DFT results

formula, symmetry, system, functional, remark, result
Y-substituted polar orthorhombic Hf0.5Zr0.5O2 with Y on 6.25% of cation sites and 1.56% of the O sites vacant to compensate it, -, "(001) film at +1% biaxial strain, one quasi-random Hf15Zr15Y2O63 cell", LDA, not checked against measurements, lattice constant a 5.259 Å; lattice constant b 5.062 Å; lattice constant c 5.008 Å
"4H-SiC(0001), with one OH on each top Si atom", -, "surface O atom (bonded to H and Si, and to Hf of the adsorbate; donating an H bond to O; level with the adsorbate-free surface's top heavy atom; one of 3 alike) beside intact adsorbed HfBr4, coverage 1.02 per nm²", r²SCAN ΔSCF on r²SCAN+rVV10 geometries, "its lab check passed, but had no case like this; an idealized termination", "core-level O 1s binding energy (from the vacuum level of the adsorbate-free surface, calibrated to one measured line) 537.30 eV"
monolayer puckered GeS (free-standing) containing Sn_Ge, -, -, HSE06, not checked against measurements, formation energy when neutral (from α-Sn and diamond-structure Ge) -0.33 eV
gaseous AgCp, -, name: (cyclopentadienyl)silver, ωB97M-V without VV10//ωB97X-D3(BJ), not checked against measurements, mean static electronic polarizability 13.5 Å³
crystalline SiGe (F-43m) containing 6.25 N_Si impurities per hundred Si sites (1.5×10²¹ cm⁻³), -, "ordered alloy, periodic array of neutral dopants, at the undoped r2SCAN lattice, no spin-orbit coupling", r2SCAN, not checked against measurements, calculated mean energy of the impurity band in the gap (above the valence band edge) 0.52 eV; calculated bottom of the impurity band in the gap (above the valence band edge) -0.05 eV; calculated top of the impurity band in the gap (above the valence band edge) 0.71 eV; filling of the impurity band in the gap 50 %; share on N of the impurity band in the gap 13 %; share on N's neighbors of the impurity band in the gap 38 %
interstitial O2 in a-InGaZnO with In:Ga:Zn = 5:1:3, -, "at a site beside a void where it rests at charge -1 as a superoxide ion, with O bonded to In at 2.46 Å, and O bonded to Zn at 2.09 Å, Zn at 2.16 Å", HSE06, "a learned potential made the glass; not checked against measurements, and a related check on crystals missed; one site in one model", transition level below conduction band (-1/-2) 0.20 eV
underdense amorphous InGaZnO4 of density 5.53 g/cm³, -, "In atom (bonded to 5 O; 3.70 Å from the defect) at interstitial H (charge -1; as H on metal; nearest metals Zn at 1.6 Å, Zn at 1.7 Å, Zn at 2.9 Å, Zn at 3.1 Å and In at 3.3 Å)", HSE06 on r²SCAN geometries, "such values missed their lab check, which had only other elements; a learned potential made the glass; usually not the lowest form at this charge", quadrupole coupling C_Q of ¹¹⁵In 301 MHz
the reaction TaCl5* + AlH3* → AlH3Cl* + TaCl4* on Al-terminated Al3Ta(110), -, -, rev-vdW-DF2, this method puts whole depositions too far uphill; the program warned about an electronic state, reaction energy (each species adsorbed separately) -0.92 eV
first transition state in the aqueous cleavage of the Si-O bond of Si(OH)3-OAs(OH)2 (a cluster model of arsenic-doped oxide) by acid hydrolysis with H3O⁺, -, "3 further explicit waters, etchant at 1 mol/L, associative path; at this point: Si-O forms and H transfer", ωB97M-V/SMD//B3LYP-D4, -, Si-O Wiberg bond order (bond to the leaving group) 0.53; intrinsic atomic orbital charge on the central Si 1.89 e; intrinsic atomic orbital charge on the leaving O -0.80 e; Si-O Wiberg bond order (forming bond) 0.23
amorphous ternary oxide containing gallium and zinc in a mole ratio of 1 to 5, -, "Zn atom (neighbours O at 1.87, 1.94, 2.00 and 2.07 Å; nearest metal Zn at 3.02 Å; 2.45 Å from the defect) at interstitial H (charge +1; as a hydroxyl; nearest metals Zn at 2.3 Å, Zn at 2.4 Å, Zn at 2.5 Å, Zn at 2.7 Å and Zn at 3.0 Å)", LAK on r²SCAN geometries, such values missed their lab check; a learned potential made the glass, quadrupole coupling C_Q of ⁶⁷Zn -21.6 MHz; field-gradient asymmetry η 0.83
H at an interstitial site in amorphous In-W oxide (In:W = 14:1 at. ratio), -, "charge +1, as a hydroxyl whose O is bonded to W at 2.08 Å, In at 2.21 Å, with the next O 2.35 Å from H", r2SCAN, a learned potential made the glass; this method's wavenumbers just missed their lab check, harmonic O-H stretch wavenumber 3767 cm-1; O-H bond length 0.965 Å; Bader charge of H 0.59 e
gas-phase reaction SiF2 → SiF + F, -, -, a collision-limit estimate on PBE0-D3(BJ) with Lindemann falloff, not checked against measurements, "log10 of an upper bound on the rate constant in s⁻¹ (300 °C, in 100 Pa of N2) -46.3"
gas-phase reaction V(OtBu)4 + NH3 → V(NH2)(OtBu)3 + tBuOH, -, -, r²SCAN-D4//PBE0-D3(BJ), not checked against measurements, reaction enthalpy at 298 K 65.4 kJ/mol
α-AlF3(01-12) with one added AlF3 unit, -, "reaction Al* + 3 F* + 2 SiCl4(g) → AlFCl2(g) + 2 SiFCl3(g) at the added Al atom (originally bonded to 5 F), 1.92 nm² cell", RPBE//r²SCAN+rVV10, r2SCAN+rVV10 missed its lab check on which materials etch, overall reaction energy per atom removed 1.29 eV
Y3Ag3Ga8, Immm, "r2SCAN structure, axes a < b < c", r²SCAN+SOC + Boltzmann transport with a constant mean free path, not checked against measurements, "transverse orbital magnetoresistance Δρ/ρ (averaged over three axes, with field times mean free path at 100 T nm) 3.9 %; transverse orbital magnetoresistance Δρ/ρ (averaged over three axes, with field times mean free path at 1000 T nm) 81 %; longitudinal orbital magnetoresistance Δρ/ρ (averaged over three axes, with field times mean free path at 100 T nm) 1.8 %; longitudinal orbital magnetoresistance Δρ/ρ (averaged over three axes, with field times mean free path at 1000 T nm) 28 %"
the reaction Al(CH3)3* → Al(CH3)2* + CH3* on Co(0001), -, -, harmonic transition-state theory on optB88-vdW//rev-vdW-DF2, "the same calculation in rev-vdW-DF2 missed its lab check on barriers; it probably has a faster way to split; no saddle, as the path falls straight to the products; a reactant or product has no intact minimum", "log10 of the backward rate constant in s⁻¹ (300 °C, per site at unit coverages) 9.1"
gas-phase reaction CF3C(O)CCOH → OHCCCO + CF3, -, -, a collision-limit estimate on CCSD(T)//PBE0-D3(BJ) with Lindemann falloff, not checked against measurements, "log10 of an upper bound on the rate constant in s⁻¹ (300 °C, in 100 Pa of N2) -8.9"
gaseous GaMePh, -, name: methyl(phenyl)gallium, binary-encounter-Bethe (BEB) theory on Hartree-Fock orbitals with an ωB97M-V threshold, not checked against measurements, total electron-impact ionization cross section at 50 eV 17.8 Å²; total electron-impact ionization cross section at 70 eV 18.7 Å²; total electron-impact ionization cross section at 100 eV 18.1 Å²; total electron-impact ionization cross section at 200 eV 14.4 Å²; total electron-impact ionization cross section at 500 eV 8.58 Å²; total electron-impact ionization cross section at 1000 eV 5.28 Å²
cyclo[CCCHCHCH] adsorbed on Al-terminated RuAl(100), -, -, optB88-vdW//rev-vdW-DF2, the same calculation in rev-vdW-DF2 missed its lab check, formation energy (against CH4(g) and H2(g)) 5.41 eV
bare platinum(111), -, "reaction EtOH → OEt* + H* (by O-H scission; EtOH = ethanol), 1.07 nm² cell", r²SCAN+rVV10, its electronic state is in doubt, O-H distance at the transition state (a bond that the reaction breaks) 1.62 Å; lower bound on the transition state's imaginary frequency 482 cm-1
CaAuAl, Pnma, "r2SCAN structure, axes b < a < c", r²SCAN + Boltzmann transport with a constant mean free path, "this method missed its lab check; the bands' parts of the mean Hall coefficient nearly cancel, so unequal scattering could change even its sign", ordinary weak-field Hall coefficient at 295 K (negative if electron-like) (field along a) 0.350 ×10⁻¹⁰ m³/C; ordinary weak-field Hall coefficient at 295 K (negative if electron-like) (field along b) -0.870 ×10⁻¹⁰ m³/C; ordinary weak-field Hall coefficient at 295 K (negative if electron-like) (field along c) 0.600 ×10⁻¹⁰ m³/C; ordinary weak-field Hall coefficient at 295 K (negative if electron-like) (averaged over directions) 0.027 ×10⁻¹⁰ m³/C
La-substituted polar orthorhombic ZrO2 with La on 6.25% of cation sites and 1.56% of the O sites vacant to compensate it, -, "(001) film at +1% biaxial strain, one quasi-random Zr30La2O63 cell, single domain, axis 1 the long one and 3 along the polarization as counted from fluorite", PBEsol, not checked against measurements, "piezoelectric constant d33,f of a clamped film (along its normal) -5.72 pm/V"
AlF2 adsorbate on the Al/Ir-terminated IrAl(110) facet, -, -, optB88-vdW//rev-vdW-DF2, the same calculation in rev-vdW-DF2 missed its lab check, "formation energy (against Al(s), HF(g) and H2(g)) -4.87 eV"
Ti2InC, P63/mmc, "averaged over orientations, single crystal with fully diffuse surfaces", RPBE + a Boltzmann size-effect model, not checked against measurements; its bulk resistivity comes from a calculation that missed its lab check, square-wire resistivity at 295 K (5 nm wide) 107 μΩ cm; square-wire resistivity at 295 K (10 nm wide) 63.9 μΩ cm; square-wire resistivity at 295 K (20 nm wide) 42.2 μΩ cm; square-wire resistivity at 295 K (50 nm wide) 29.4 μΩ cm
a-InGaZnO (In:Ga:Zn = 4:1:1), -, "In atom (bonded to 5 O; to 6 O without the defect; 2.61 Å from the defect) at an O vacancy (charge 0; the missing O was bonded to 4 In; nearest metals In at 1.6 Å, In at 2.0 Å, In at 2.2 Å, In at 2.6 Å and Ga at 3.7 Å)", HSE06 on r²SCAN geometries, "such values missed their lab check, which had only other elements; a learned potential made the glass; it may ionize in a larger cell", quadrupole coupling C_Q of ¹¹⁵In -146 MHz
clean (111) surface of copper, -, "Ge atom (in Ge2H5; bonded to 3 H and Ge) of reacted Ge2H6 (split into Ge2H5 (on Cu) and H (on Cu)), coverage 1.14 per nm²", r²SCAN on r²SCAN+rVV10 geometries, other products may be lower, "Bader charge of Ge (ground state) 0.90 e; Bader charge of Ge (with the core hole, counting its charge) 0.71 e; adsorbate's gain of Bader electrons with the core hole (which overstates the charge transfer) 0.67"
gaseous InHBr, -, name: bromohydridoindium, PBE0-D3(BJ)//ωB97X-D3(BJ), not checked against measurements, vertical ionization energy 8.25 eV; adiabatic ionization energy 7.28 eV; vertical electron affinity 1.65 eV; adiabatic electron affinity 2.16 eV; anion vertical detachment energy 2.44 eV
wurtzite GaN, P63mc, "vacancy of Ga next to interstitial H, charge -2", r2SCAN, "such values missed their lab check, which had only other elements", initial-state Ga 2p binding-energy shift from the perfect crystal (mean over 3 atoms 2.8 Å from the defect's centre) -0.54 eV; initial-state Ga 2p binding-energy shift from the perfect crystal (one atom 3.1 Å from the defect's centre) -1.02 eV; initial-state Ga 2p binding-energy shift from the perfect crystal (mean over 3 atoms 3.2 Å from the defect's centre) -1.07 eV; initial-state Ga 2p binding-energy shift from the perfect crystal (mean over 2 atoms 3.4 Å from the defect's centre) -1.08 eV; initial-state Ga 2p binding-energy shift from the perfect crystal (mean over 2 atoms 3.5 Å from the defect's centre) -1.10 eV
surface step Nb(CH3)* + H* → Nb* + CH4* over Si-terminated NbSi2(10-12), -, -, RPBE//rev-vdW-DF2, this method puts whole depositions too far uphill; the surface itself rearranges, reaction energy (each species adsorbed separately) 0.18 eV
pair of neutral Ar and Cr atoms in vacuum, -, "lowest electronic state found, relative to the separate atoms", scalar-relativistic CCSD(T), not checked against measurements, interaction energy (0.5 Å apart) 880.0 eV; interaction energy (0.6 Å apart) 519.3 eV; interaction energy (0.7 Å apart) 309.0 eV; interaction energy (0.8 Å apart) 182.5 eV; interaction energy (0.9 Å apart) 114.7 eV; interaction energy (1 Å apart) 77.08 eV
YNiAl4, Cmcm, "r2SCAN structure, axes a < c < b", r²SCAN + Boltzmann transport with a constant relaxation time, this method missed its lab check on Hall coefficients for a constant mean free path; so anisotropic that a polycrystal's value can lie far from the mean, ordinary weak-field Hall coefficient at 295 K (negative if electron-like) (field along a) 2.98 ×10⁻¹⁰ m³/C; ordinary weak-field Hall coefficient at 295 K (negative if electron-like) (field along b) 0.504 ×10⁻¹⁰ m³/C; ordinary weak-field Hall coefficient at 295 K (negative if electron-like) (field along c) 1.10 ×10⁻¹⁰ m³/C; ordinary weak-field Hall coefficient at 295 K (negative if electron-like) (averaged over directions) 1.53 ×10⁻¹⁰ m³/C
alpha-quartz silica, P3221, "Ge–N complex (GeSi–NO), charge 0, spin 1/2, about C1 symmetry, nucleus: O with 2 Si at 1.60 to 1.61 Å, 2.66 Å from the atom with the most spin", DD-PBE0 on HSE06 geometries, -, isotropic ¹⁷O hyperfine coupling a -3.00 MHz; axial ¹⁷O hyperfine coupling b (A∥ = a + 2b) -1.17 MHz; quadrupole coupling eQVzz/h of ¹⁷O -5.38 MHz; net spin on the atom (in its Voronoi cell) 0.005 electrons